{"compound": "σ-Ni2P2O7(010) surface", "method": "the study of adsorption in HSE06+D4 (starting from r²SCAN's structures)", "HSE06-D4 E_ad of H [eV]": 1.40}
{"compound": "In3Pd4Sr2(021) surface", "space_group": "#64", "method": "the study of adsorption in HSE06+D4 (starting from r²SCAN's structures)", "HSE06-D4 E_ad of H [eV]": -0.63, "HSE06-D4 E_ad of S [eV]": -2.40, "HSE06-D4 adsorption energy of H relative to that of S [eV]": 1.77}
{"compound": "AlGaSrTe4(101) surface", "space_group": "#125", "system": "slab: large", "method": "the study of adsorption in HSE06+D4 (starting from r²SCAN+rVV10's structures)", "HSE06-D4 E_ad of H [eV]": 0.44}
{"compound": "ZnCN2", "space_group": "I-42d", "system": "(110) surface", "method": "the study of adsorption in HSE06+D4 (starting from r²SCAN's structures)", "HSE06-D4 E_ad of H [eV]": 1.27}
{"compound": "NaHf3N4", "space_group": "Cmmm", "system": "(021) surface", "method": "the study of adsorption in HSE06+D4 (starting from r²SCAN's structures)", "HSE06-D4 E_ad of H [eV]": -0.31, "HSE06-D4 E_ad of S [eV]": -1.34, "HSE06-D4 adsorption energy of H relative to that of S [eV]": 1.03}
{"compound": "Ti5N4(001) surface", "space_group": "#87", "method": "the study of adsorption in HSE06+D4 (starting from r²SCAN's structures)", "HSE06-D4 E_ad of H [eV]": -0.80}
{"compound": "Al2Ir3Ta(103) surface", "space_group": "#123", "method": "the study of adsorption in HSE06+D4 (starting from r²SCAN's structures)", "HSE06-D4 E_ad of H [eV]": -1.04, "HSE06-D4 E_ad of S [eV]": -3.40, "HSE06-D4 adsorption energy of H relative to that of S [eV]": 2.36}
{"compound": "L21 InPd2Sc(110) surface", "method": "the study of adsorption in HSE06+D4 (starting from r²SCAN's structures)", "HSE06-D4 E_ad of H [eV]": -0.58, "HSE06-D4 E_ad of S [eV]": -2.41, "HSE06-D4 adsorption energy of H relative to that of S [eV]": 1.83}
{"compound": "Ga2Mo(010) surface", "space_group": "#63", "method": "the study of adsorption in HSE06+D4 (starting from r²SCAN's structures)", "HSE06-D4 E_ad of H [eV]": -0.35, "HSE06-D4 E_ad of S [eV]": -1.50, "HSE06-D4 adsorption energy of H relative to that of S [eV]": 1.15}
{"compound": "Nb3Ti2B6(010) surface", "space_group": "#65", "method": "the study of adsorption in HSE06+D4 (starting from r²SCAN's structures)", "HSE06-D4 E_ad of H [eV]": -1.23}